First-principles data

With revPBE, we obtain for ordered Sb$_{2}$Se$_{0.5}$Te$_{2.5}$ (C2/m) a calculated smallest direct gap of 0.183 eV. With PBE, we obtain for a Cd dopant on a Sn site in D019 Ni$_{3}$Sn (1 out of 6) (remark: doubtful: it includes the strain energy of another functional's geometry) a substitution energy of 0.69 eV. With PBEsol, we obtain for a (001)-oriented surface of rutile iridium oxide (d$_{slab}$ = 7.9 Å) a work function of 5.06 eV. With HSE06@PBE, we obtain for the (001) surface of HfZrO4 (P21) (5.2 Å film) an electron affinity of 1.39 eV. Calculations on a neutral Sn antisite on the Si site in SnSi$_{2}$Ge$_{3}$ (I$\bar{4}$m2) ((001) biaxial strain ε = +1%, 54-atom cell, relative to the pure elements) with LDA yield a formation energy of -0.03 eV. With PBE+D3(BJ), we obtain for W4S3Se5 (Pm) a calculated widest gap near the Fermi level of 0.824 eV and a calculated gap between filled and empty levels of 0.824 eV. Calculations on an atomically thin sheet of SnPbO$_{2}$ with PBE (remark: doubtful: it includes the strain energy of another functional's geometry) yield a formation energy of -1.17 eV per atom. With PET-OMat-S (machine-learned potential), we obtain for a neutral vacant Fe site (site 4 of 4) in Fe$_{7}$Ni (Cmmm) (32-atom supercell, Ni-rich conditions) a formation energy of 1.96 eV. With PBEsol, we obtain for the (11-20) surface of InGa4Sb5 (R3m) (8.8 Å film) an ionization energy of 4.55 eV. When ScAlO3 (perovskite, Pnma) is measured, the shear modulus is 140 GPa (isotropic aggregate value). With MACE-MPA-0 (machine-learned potential), we obtain for scandium aluminate (R3c) a shear modulus (Hill average) of 102.8 GPa, a Young's modulus (Hill average) of 259.0 GPa, an elastic constant C11 of 367.7 GPa, an elastic constant C12 of 159.9 GPa, an elastic constant C13 of 91.53 GPa and an elastic constant C33 of 249.0 GPa. Calculations on GeSi$_{2}$N$_{4}$ (P2$_{1}$/m) with MACE-MPA-0 (machine-learned potential) yield a volume of 11.2 Å³ per atom. With BLYP, we obtain for NaAlSi (P4/nmm) (biaxially strained by +0.75% in the (001) plane) a density of states within about 0.4 eV of the Fermi level of 0.138 states/eV per atom.